DFT results

triclinic Pt$_8$SeS$_7$ (P1, triclinic) by SCAN (remark: doubtful: it includes the strain energy of another functional's geometry) => ΔH$_{mix}$ relative to PtS (P42/m) and PtSe (P42/m) 6.617 meV per atom
K6InTe4Cl (P63mc), Sb substituting for Te (4-fold site), 1 in 8 by GGA-PBEsol => substitution energy E$_{sub}$ 2.1 eV
tetragonal RhIrLaAs$_2$ (100) (P4/nmm, tetragonal), 8.6 Å thick by rev-vdW-DF2 => density of electronic states g(E) within roughly 0.2 eV on either side of the Fermi level 0.545 states/eV per atom
tetragonal Pb$_2$In$_2$KCs (P4mm, tetragonal), Sr$_\text{K}$ defect, substituted fraction x = 1/4 by GGA-PBEsol (remark: doubtful) => substitution energy E$_{sub}$ -0.6 eV
triclinic In$_5$Cu$_{10}$B$_5$As$_2$S$_{18}$ (P1, triclinic), far configuration by r²SCAN => lattice constant a 9.726 angstrom, cell parameter along the b axis 9.756 angstrom, lattice parameter c 9.791 angstrom, shortest As–As distance 5.204 angstrom
Mg2Y3Au3In (Amm2) by PET-OMat-S (machine-learned potential) => mean atomic volume 23 Å^3/atom
Sn2Si3C2Ge3 (C2), In substituting for Sn, 1 in 6 by BLYP (remark: doubtful: it includes the strain energy of another functional's geometry) => substitution energy E$_{sub}$ 0.1 eV
rhombohedral Zn$_3$Hg$_2$Se$_3$Te$_2$ (11$\bar{2}$0) (R3m, rhombohedral), 8.5 Å thick by HSE06 => electron affinity 3.9 eV